DFT results

With DD-PBE0 on HSE06 geometries, we obtain for platinum substituting for gallium (Pt(Ga)) in zinc-blende GaAs [F-43m, cubic] (charge +1, spin 1, about Cs symmetry, nucleus: As with 4 Ga at 2.45 to 2.46 Å, 6.2 Å from the atom with the most spin, mean of 2 alike, the lower in isotropic coupling's size of 2 such) (remark: the ground state is unsure; sensitive to the k-mesh; the isotropic part lacks core polarization) an isotropic ⁷⁵As hyperfine coupling a of 10.6 MHz and an axial ⁷⁵As hyperfine coupling b (A∥ = a + 2b) of 7.46 MHz.